{"formula": "amorphous 1:2:1 indium-gallium-zinc oxide", "case": "O atom (neighbours Ga at 1.83 Å (which has 4 O), Ga at 1.89 Å (4 O), Zn at 1.92 Å (4 O); 2.41 Å from the defect) at an O vacancy (charge 0; the missing O was bonded to 3 Ga; nearest metals Ga at 1.5 Å, Ga at 1.7 Å, Ga at 2.6 Å, Ga at 3.4 Å and Zn at 3.4 Å), broadening of 1 eV, energy axis shifted so the ZnO peak matches experiment", "xc": "LAK with a full core hole on r2SCAN geometries", "remark": "not checked against measurements; a learned potential made the glass", "maximum cross-section σ_max of the 1st of 3 O K-edge absorption peaks [Mb]": 1.30, "oxygen K-edge photoabsorption cross section at peak 2 of 3 [Mb]": 0.67, "maximum cross-section of the 3rd of 3 peaks in the O K-edge absorption spectrum [Mb]": 0.39}
{"formula": "a-GaZnO (Ga:Zn = 5:1)", "case": "O atom (bonded to 3 Ga; 3.40 Å from the defect) at interstitial H (charge -1; as H on metal; nearest metals Ga at 1.5 Å, Ga at 2.0 Å, Ga at 3.2 Å, Zn at 3.3 Å and Ga at 3.6 Å)", "xc": "HSE06 on r2SCAN geometries", "remark": "such values missed their lab check; a learned potential made the glass; usually not the lowest form at this charge; includes a lasting rearrangement of the glass", "C_Q(¹⁷O) [MHz]": 4.09}
{"formula": "gas-phase reaction GeH2(OH2) → GeH2 + H2O", "xc": "PBE0-D3(BJ)", "remark": "not checked against measurements", "bond dissociation enthalpy, ΔH_298 [kJ mol⁻¹]": 54.1, "reaction entropy change at 298 K, 1 bar [J/(mol K)]": 114}
{"formula": "two-atom system of uncharged Sr and Pd in free space", "case": "best candidate found for the electronic ground state", "xc": "scalar-relativistic r2SCAN", "HOMO eigenvalue at an interatomic distance of 0.7 Å [eV]": -2.30, "HOMO eigenvalue at an interatomic distance of 0.8 Å [eV]": -2.96, "HOMO eigenvalue at an interatomic distance of 0.9 Å [eV]": -3.25, "HOMO eigenvalue at an interatomic distance of 1 Å [eV]": -3.34, "HOMO eigenvalue at an interatomic distance of 1.1 Å [eV]": -3.32, "HOMO eigenvalue at an interatomic distance of 1.2 Å [eV]": -3.28}
{"formula": "gas-phase reaction HfEt3 → HfEt2 + Et", "xc": "a collision-limit estimate on ωB97M-V//PBE0-D3(BJ)", "remark": "not checked against measurements", "upper limit of log10 k∞ (k∞ in s⁻¹) at 200 °C": -10.6, "upper limit of log10 k∞ (k∞ in s⁻¹) at 300 °C": -5.4, "upper limit of log10 k∞ (k∞ in s⁻¹) at 400 °C": -1.7}
{"formula": "Al(C2H5)3(ads) + TiF4(ads) → Al(C2H5)3F(ads) + TiF3(ads) on Al-terminated γ-TiAl(110)", "xc": "harmonic transition-state theory on rev-vdW-DF2", "remark": "this method missed its lab check on barriers; only an estimate, as no saddle converged", "log10 of the forward rate constant in s⁻¹ at 200 °C, per site at unit coverages": 4.3, "log10 of the forward rate constant in s⁻¹ at 300 °C, per site at unit coverages": 5.8, "log10 of the forward rate constant in s⁻¹ at 400 °C, per site at unit coverages": 6.9}
{"formula": "β-Si3N4(0001) slab terminated by 6.0 NH2 and 6.0 NH per square nanometer of surface", "case": "Ga atom (in C2H6Ga; bonded to 2 C, and to N of the surface) of the adsorbed product of the step N-H* + GaMe3 → N-GaMe2* + CH4, θ = 0.67 nm⁻²", "xc": "r2SCAN+rVV10", "remark": "the product may have lower forms", "distance from Ga to its nearest bonded C neighbour [angstrom]": 1.95, "longest Ga–C bond length [angstrom]": 1.96, "adsorbate–surface Ga–N bond length [angstrom]": 1.82, "vertical offset Δz from the highest non-H atom of the pre-adsorption surface [angstrom]": 1.8}
{"formula": "otherwise clean germanium (001)-(2×1) surface", "case": "reaction SiH2* → Si* + H2(g) (elimination from an adsorbed fragment; the group's H leaves with one of its own H atoms) bridging neighbouring atoms of two dimers in one row (Ge and Ge), 2.56 nm² supercell", "xc": "RPBE//r2SCAN+rVV10", "remark": "not checked against measurements", "reaction energy to the separated products [eV]": 0.88, "energy change of reaction up to the adsorbed products [eV]": 0.91, "energy needed to release the adsorbed product into the gas phase [eV]": -0.04}
{"formula": "an O vacancy in amorphous In-Zn oxide (In:Zn = 1:5)", "case": "mean over 8 sites with 1 In + 3 Zn around the O site", "xc": "HSE06", "remark": "a learned potential made the glass; probably too shallow; leaves out levels buried in the valence band; some of its traps are shallow in r2SCAN, and may ionise in a larger cell", "E_d − E_C (filled KS defect level), q = 0 [eV]": -0.86}
{"formula": "melt-quenched amorphous InGaZnO4 (quench rate 3 K/ps)", "case": "O atom (neighbours Zn at 1.88 Å (which has 4 O), Ga at 1.93 Å (5 O), Zn at 1.93 Å (4 O)), no defects, quench #3", "xc": "r2SCAN", "remark": "not checked against measurements; a learned potential made the glass", "initial-state ΔBE(O 1s) vs. the O mean in the defect-free film [eV]": -0.35}
{"formula": "Nb in place of Ga at the 180° domain wall on (21-30) in wurtzite GaN", "case": "an IDB* with a kink every 2½ cells, whose step moves those kinks, charge +2, one defect per 87 Å² of wall", "xc": "PBEsol on r2SCAN+rVV10 geometries", "remark": "not checked against measurements; uncorrected for its images' field, which can attract the wall", "E_b to the domain wall (positive if attractive) [eV]": 0.201, "magnitude of the energy change of the defect from one domain to the other [eV]": 0.001}
{"formula": "gaseous TeH(NEtMe)", "case": "name: (ethylmethylamido)hydridotellurium", "xc": "B2GP-PLYP-D3(BJ)//ωB97X-D3(BJ)", "remark": "not checked against measurements; the ion is at best metastable", "IP_ad [eV]": 7.33}
{"formula": "a free-standing (110) film of 6 cation layers cut from tetragonal (P42/nmc) HfO2", "case": "indexed on a 3.6 × 3.6 × 5.2 Å cell, with 1 × (3 O replaced by 2 N) on each face per 26 Å² cell", "xc": "HSE06 on r2SCAN+rVV10 geometries", "remark": "not checked against measurements; it may have no barrier to the lower form; only metastable", "specific surface energy (mean of both faces, relative to the crystal and free NH3 and H2O at 0 K) [J/m^2]": 4.5, "E_form referenced to monoclinic P21/c bulk and free molecular NH3 and H2O at 0 K [meV per cation]": 1370.4, "absolute electrostatic potential energy difference between the vacuum regions on either side of the slab [eV]": 0.01}
{"formula": "Cu3Al", "sg": "#59", "case": "random substitution of copper by aluminum, c = 6.2/100 per lattice site, or 8% relative to Cu sites only", "xc": "r2SCAN on PBEsol geometries", "density of states at the Fermi level [states/(eV atom)]": 0.25}
{"formula": "Sc-doped layered hexagonal AlN (16.7% of cation sites, layers held flat)", "case": "pinned to the wurtzite polymorph's (0001) surface mesh, biaxial in-plane strain of -2%, cation disorder from a single Al40Sc8N48 SQS", "xc": "LDA", "remark": "not checked against measurements", "energy above the wurtzite film [meV per formula unit]": 455.5}
{"formula": "SiCl3 on Si-terminated tetragonal MoSi2(112) in the presence of preadsorbed nitrogen (7.3 × 10¹⁴ atoms/cm²)", "case": "supercell area of 1.24 nm²", "xc": "RPBE//rev-vdW-DF2", "remark": "the same calculation in rev-vdW-DF2 missed its lab check on clean surfaces; the surface itself rearranges; the layer rearranges into a lower form than its reference; an adsorbed state may be short-lived; may include a further rebuilding of the surface", "adsorption energy relative to that on the clean surface (positive = destabilized) [eV]": 0.66}
{"formula": "Ru", "sg": "P63/mmc", "case": "Cd on Ru's site", "xc": "r2SCAN", "ΔV_rel, 216-site supercell [Å^3]": 5.2, "nearest defect atom–Ru distance [angstrom]": 2.72, "Q_Bader(Cd), defect atom [e]": 0.26}
{"formula": "Si(100)-(2×1):H (one H per dimer atom)", "case": "reaction Si-H* + SiH4 → Si-SiH3* + H2 (ligand exchange on a hydrogen-ended surface), cell area 1.18 nm²", "xc": "HSE06-D3(BJ)//r2SCAN+rVV10", "remark": "not checked against measurements", "initial-state adsorption energy ΔE_ads (negative if energetically favourable) [eV]": -0.30, "overall reaction energy ΔE (isolated reactants → isolated products) [eV]": -0.27, "relative energy of the adsorbed product state before desorption (separated reactants = 0) [eV]": -0.32, "energy change on desorption of the product molecule (adsorbed → gas) [eV]": 0.04}
{"formula": "gaseous (benzene)(1,3-cyclohexadiene)ruthenium (Ru(C6H6)(chd))", "case": "C atom (bonded to 2 H and 2 C; one of 2 alike), single molecule in vacuum", "xc": "r2SCAN ΔSCF on r2SCAN+rVV10 geometries", "remark": "its lab check passed, but lacked some of these elements", "carbon 1s ionisation energy referred to the vacuum level and calibrated against one measured line [eV]": 289.73, "C 1s CLS relative to C coordinated to 4 H in an isolated CH4 molecule [eV]": -1.11, "initial-state component of the C 1s binding energy shift with respect to C coordinated by 4 H atoms in gaseous CH4 [eV]": 0.09, "final-state contribution to the C 1s core-level shift relative to C bonded to 4 H in gas-phase CH4 [eV]": -1.20}
{"formula": "amorphous 1:3:6 indium-gallium-zinc oxide", "case": "Zn atom (neighbours O at 1.87, 1.96 and 1.98 Å; H at 1.77 Å; nearest metal Zn at 2.91 Å; 1.72 Å from the defect) at an O vacancy holding one H (charge +1; as H on metal; the missing O was bonded to 1 Ga and 3 Zn; nearest metals Zn at 1.7 Å, Zn at 1.9 Å, Zn at 2.2 Å, Ga at 2.9 Å and Zn at 2.9 Å)", "xc": "r2SCAN", "remark": "such values missed their lab check; a learned potential made the glass", "⁶⁷Zn NQCC (C_Q) [MHz]": -18.4, "quadrupole asymmetry parameter η": 0.28}
{"formula": "two-atom system of uncharged Zn and Ba in free space", "case": "head-on impact, CM-frame energies, lowest electronic state obtained", "xc": "scalar-relativistic PBE0", "remark": "not checked against measurements", "r_min(E = 1 eV) [angstrom]": 2.586, "r_min(E = 3 eV) [angstrom]": 2.175, "r_min(E = 10 eV) [angstrom]": 1.770, "r_min(E = 30 eV) [angstrom]": 1.447, "r_min(E = 100 eV) [angstrom]": 1.131, "r_min(E = 300 eV) [angstrom]": 0.887}
{"formula": "thermal ALD of CoAl on Al/Co-terminated CoAl(110) using Co(CH2CHCH2)(CO)3, AlI3 and H2 in sequence", "case": "doses: 10 Pa for 2 s then 100 Pa for 10 s then 100 Pa for 10 s, with 5 s purges", "xc": "a mean-field microkinetic model on RPBE//rev-vdW-DF2 (worse than guessing on published processes)", "remark": "this model missed its lab check; growth from the precursor alone may be false; the model has no sink for the precursor's carbon, so any that stays limits growth; no growth of CoAl; that may be false, as this functional puts deposition too far uphill", "net growth per cycle (GPC) of Al at 100 °C [atoms/nm²]": 0.00, "net growth per cycle (GPC) of Co at 100 °C [atoms/nm²]": 0.00, "net growth per cycle (GPC) of Al at 200 °C [atoms/nm²]": 0.00, "net growth per cycle (GPC) of Co at 200 °C [atoms/nm²]": 0.00, "net growth per cycle (GPC) of Al at 300 °C [atoms/nm²]": 0.00, "net growth per cycle (GPC) of Co at 300 °C [atoms/nm²]": 0.00}
{"formula": "dissociation of Ta(CH3)3Cl* into Ta(CH3)3* and Cl* on N-terminated ε-TaN(10-11)", "xc": "r2SCAN+rVV10//rev-vdW-DF2", "remark": "the same calculation in rev-vdW-DF2 missed its lab check", "transition-state energy relative to the adsorbed reactant [eV]": 0.12}
{"formula": "α-cristobalite SiO2(101) with 4.9 single silanols per nm²", "case": "band of the O-H stretch of OH bonded to Si (one mode per cell) at the reacting site after the step O-H* + Mo(NtBu)2(NMe2)2 → O-Mo(NtBu)2(NMe2)* + HNMe2, 1.6 nm² cell", "xc": "r2SCAN+rVV10", "remark": "not checked against measurements; the product may have lower forms", "out-of-plane IR intensity per cell [km/mol]": 6.8}
{"formula": "decomposition of surface-bound CH3CHC(O)CCHCHC to surface-bound CH3CC(O)CCHCHC and hydrogen adatom on Ir(111)", "xc": "harmonic transition-state theory on rev-vdW-DF2", "remark": "this method missed its lab check on barriers", "lg(k_fwd/s⁻¹) at 200 °C": 9.3, "lg(k_fwd/s⁻¹) at 300 °C": 10.1, "lg(k_fwd/s⁻¹) at 400 °C": 10.6, "log₁₀(k_−1/s⁻¹), reverse step, per site with θ = 1 for each reacting adsorbate, T = 300 °C": 7.8}
{"formula": "SiH2F2* → SiH2F* + F* step on the Si-terminated IrSi(011) slab (axes b < a < c)", "xc": "rev-vdW-DF2", "remark": "this method missed its lab check; the path may rise further; only an estimate, as no saddle converged", "transition-state energy relative to the adsorbed reactant [eV]": 0.50, "transition-state energy relative to the gas-phase reactant [eV]": 0.23}
{"formula": "vacancy-compensated layered hexagonal GaN (buckling fixed at zero, 18.8 cation% Zn, 6.25% of N sites vacant)", "case": "cell and ions relaxed to zero stress, single Ga39Zn9N45 SQS cell", "xc": "r2SCAN+rVV10", "remark": "not checked against measurements", "cell length a [angstrom]": 3.351, "c lattice parameter [angstrom]": 4.598}
{"formula": "amorphous 2:3:1 indium-gallium-zinc oxide", "case": "O atom (bonded to 3 Ga; 3.66 Å from the defect) at interstitial H (charge -1; as H on metal; nearest metals In at 1.8 Å, Ga at 1.8 Å, Zn at 2.8 Å, Ga at 3.0 Å and In at 3.1 Å)", "xc": "r2SCAN", "remark": "not checked against measurements; a learned potential made the glass; usually not the lowest form at this charge; without the cell's charged background, about 0.2 eV higher per unit of positive charge; with the core hole its sign may differ", "initial-state ΔBE(O 1s) vs. the O mean in the defect-free film [eV]": 0.85, "initial-state O 1s core-level shift (CLS) from the same atom's binding energy in the pristine structure [eV]": -0.01}
{"formula": "monoclinic HfO2(001) between Ti3AlC(001) electrodes", "case": "Ti atom (bonded to 1 C at 2.20 Å, 2 O at 2.21 to 2.51 Å and 2 Al at 2.64 to 2.93 Å; 0.3 Å outside the electrode's outer plane) in a stack", "xc": "r2SCAN ΔSCF", "remark": "atoms' shifts narrowly missed their lab check; one small model of the interface; the stack's own moments are left out", "BE(Ti 2p3/2) from the Fermi level after calibration against a single measured line [eV]": 454.75, "shift in Ti 2p binding energy from its average over the electrode's interior titanium atoms [eV]": 0.58}
{"formula": "a 6-atom Ru cluster on Ag(111)", "case": "lowest heaped or upright form", "xc": "r2SCAN+rVV10", "d_min(Ru-Ru) in the cluster [angstrom]": 2.24, "shortest adsorbate–Ag(surface) distance [angstrom]": 2.70, "Bader net charge on the supported cluster (positive = electron-deficient) [e]": 0.33, "m_s of the cluster (Hirshfeld, net) [μB]": 2.4, "adhesion energy relative to the free cluster frozen in its supported geometry (positive = bound) [eV]": 7.54}
{"formula": "decomposition of an adsorbed C6 chain to adsorbed CCCCC and a carbon adatom on silicon-terminated CoSi2(111)", "case": "chain-C6: a chain of bare carbon atoms", "xc": "harmonic transition-state theory on rev-vdW-DF2", "remark": "this method missed its lab check on barriers; the surface itself rearranges; a lower minimum than the products' lies just after the saddle", "log₁₀(k_−1/s⁻¹), reverse step, per site with θ = 1 for each reacting adsorbate, T = 300 °C": 10.0}
{"formula": "MoNiP2", "sg": "#194", "case": "relaxed using the r2SCAN functional", "xc": "r2SCAN + spin-orbit coupling", "ρλ along the a axis at constant λ [×10⁻¹⁶ Ω m²]": 21.2, "resistivity–mean free path product for transport along c, constant-λ approximation [×10⁻¹⁶ Ω m²]": 20.7, "ρλ product (constant mean free path, from the direction-averaged conductivity) [×10⁻¹⁶ Ω m²]": 21.0}